Calculated properties

Crystal; Symmetry; Case; Functional; Remark; Result; lab value
As3GaIn4P2; C2, no. 5; point defect Cd_In (next to 3 As and 1 P), 1 in 12; r²SCAN; -; "unit cell dimension a 13.22 angstrom; b 5.910 angstrom; unit cell dimension c 9.400 angstrom; average bond length at the dopant site (4 nearest neighbors) 2.610 angstrom; lattice volume change on a per-atom basis -0.161 %"; -
BeSiTe4Tl2; -; (100) film, about 8 Å thick (on the ordered crystal's own axes); GGA-PBEsol; -; "unit cell dimension a 6.485 angstrom; b 8.331 angstrom; mean nearest-neighbour (NN) spacing 2.675 angstrom; geometric thickness (center to center of the outermost atoms) 6.828 angstrom"; -
HfNScZr2; P2/m, no. 10; point defect W_Sc, 1 in 6; r²SCAN; -; "unit cell dimension a 4.415 angstrom; b 4.548 angstrom; unit cell dimension c 4.602 angstrom; average bond length at the dopant site (12 nearest neighbors) 3.145 angstrom; lattice volume change on a per-atom basis -1.869 %"; -
CuSb5Ti10; C2, no. 5; -; r²SCAN; -; "unit cell dimension a 11.70 angstrom; b 10.47 angstrom; unit cell dimension c 5.214 angstrom"; -
Ba6Ni5O15; R32, no. 155; -; r²SCAN; -; "unit cell dimension a 9.931 angstrom; unit cell dimension c 12.72 angstrom"; a = 9.889, c = 12.867 Å
ScSiTi; P4/nmm, no. 129; vanadium on the titanium site, 1 in 8; r²SCAN; -; "unit cell dimension a 3.875 angstrom; unit cell dimension c 7.193 angstrom; average bond length at the dopant site (8 nearest neighbors) 2.667 angstrom; lattice volume change on a per-atom basis -1.034 %"; -
MoSi2-type Ti2Pd; I4/mmm; Pt substituting for Pd, 20% Pt; r²SCAN; -; "unit cell dimension a 3.109 angstrom; unit cell dimension c 9.880 angstrom; average bond length at the dopant site (8 nearest neighbors) 2.727 angstrom; lattice volume change on a per-atom basis -0.115 %"; -
GeSiTi2Zr2; P4mm, no. 99; -; r²SCAN; -; "unit cell dimension a 3.813 angstrom; unit cell dimension c 7.378 angstrom"; -
La2Sc; R32, no. 155; point defect K_La (next to 6 La and 6 Sc), 1 in 16; r²SCAN; -; "unit cell dimension a 6.363 angstrom; unit cell dimension c 17.14 angstrom; average bond length at the dopant site (12 nearest neighbors) 3.759 angstrom; lattice volume change on a per-atom basis 1.795 %"; -
MgCu3Zn2; -; (10-10) film, about 11 Å thick; GGA-PBEsol; -; "unit cell dimension a 4.143 angstrom; b 10.85 angstrom; mean nearest-neighbour (NN) spacing 2.475 angstrom; geometric thickness (center to center of the outermost atoms) 9.432 angstrom"; -
BaSrZn2; P4/mmm; -; r²SCAN; -; "unit cell dimension a 3.964 angstrom; unit cell dimension c 8.010 angstrom"; -
Ta3NiS6; P6322; -; GGA-PBEsol; -; "unit cell dimension a 5.704 angstrom; unit cell dimension c 11.68 angstrom"; a = 5.737, c = 11.942 Å (ordered 2s-NbS2 superstructure, X-ray powder diffraction)
Nb14SnV; P4/mmm, no. 123; -; r²SCAN; -; "unit cell dimension a 6.607 angstrom; unit cell dimension c 6.588 angstrom"; -
Sr3ScCrO6; R-3c; -; r²SCAN; not the ground state; "unit cell dimension a 9.693 angstrom; unit cell dimension c 10.91 angstrom"; -
Cs4F3H; Pm-3m, no. 221; point defect O_F, 1 in 12; r²SCAN; -; "unit cell dimension a 6.076 angstrom; average bond length at the dopant site (6 nearest neighbors) 3.071 angstrom; lattice volume change on a per-atom basis 0.511 %"; -
In2S3; I4_1md, no. 109; point defect Se_S (2-fold site), 1 in 18; r²SCAN; -; "unit cell dimension a 7.307 angstrom; unit cell dimension c 11.55 angstrom; average bond length at the dopant site (2 nearest neighbors) 2.525 angstrom; lattice volume change on a per-atom basis 0.226 %"; -
Pt2S5Se3Sn2; Pm, no. 6; point defect P_S (site 2 of 5), 1 in 10; r2SCAN+D3(BJ); -; "unit cell dimension a 6.362 angstrom; b 3.690 angstrom; unit cell dimension c 11.25 angstrom; average bond length at the dopant site (3 nearest neighbors) 2.502 angstrom; lattice volume change on a per-atom basis -1.382 %"; -
Mn3Ta; P3m1, no. 156; -; r²SCAN; "not the ground state; doubtful"; "unit cell dimension a 4.886 angstrom; unit cell dimension c 7.777 angstrom"; -
4H-CSi; -; point defect As_Si (site 2 of 2), 1 in 16; r²SCAN; -; "unit cell dimension a 3.091 angstrom; unit cell dimension c 10.08 angstrom; average bond length at the dopant site (4 nearest neighbors) 1.940 angstrom; lattice volume change on a per-atom basis 0.931 %"; -
VNbCSn; P-6m2; -; r²SCAN; -; "unit cell dimension a 3.173 angstrom; unit cell dimension c 13.43 angstrom; volumetric mass density 7.786 g/cm3; mean nearest-neighbour (NN) spacing 2.310 angstrom; shortest interatomic contact 2.059 angstrom"; -
O4Pb3; Pbam, no. 55; point defect Mg_Pb (site 1 of 2), 1 in 12; r²SCAN; -; "unit cell dimension a 6.744 angstrom; b 9.876 angstrom; unit cell dimension c 3.429 angstrom; average bond length at the dopant site (6 nearest neighbors) 2.183 angstrom; lattice volume change on a per-atom basis -4.289 %"; -
antiperovskite Ba3OSn; -; point defect P_Sn, 1 in 7; r²SCAN; -; "unit cell dimension a 5.441 angstrom; average bond length at the dopant site (12 nearest neighbors) 3.821 angstrom; lattice volume change on a per-atom basis -1.488 %"; -
Mg5Pt2; C2/c; -; r²SCAN; -; "unit cell dimension a 14.06 angstrom; b 5.001 angstrom; unit cell dimension c 7.610 angstrom; volumetric mass density 6.439 g/cm3; mean nearest-neighbour (NN) spacing 2.688 angstrom; angle between the a and c axes of the conventional cell 99.39 degrees"; -
C2Ta3Zn; P6_3/mmc, no. 194; point defect Zr_Ta (6-fold site), 1 in 24; r²SCAN; -; "unit cell dimension a 3.150 angstrom; unit cell dimension c 18.58 angstrom; average bond length at the dopant site (6 nearest neighbors) 2.303 angstrom; lattice volume change on a per-atom basis 0.616 %"; -